First-principles data

At the DFT-PBEsol level, the (100) surface of YCrO3 (Pnma) (8.3 Å film) (remark: not the ground state) shows an ionization energy of 3.91 eV.

According to HSE06@PBE, the (010) surface of Cd2HgS2Se (Cm) (6.2 Å film) has an ionization energy of 6.28 eV.

According to DFT-PBEsol, CuPt-ordered InGaSb₂(112̄0) surface (R3m, rhombohedral) (film 8.9 angstroms in thickness) has an ionization energy of 4.60 eV.

According to DFT (LDA), MgLa₂TiO₆(010) surface (P2₁/c, monoclinic) (film 8.4 angstroms in thickness) has an ionization energy of 6.18 eV.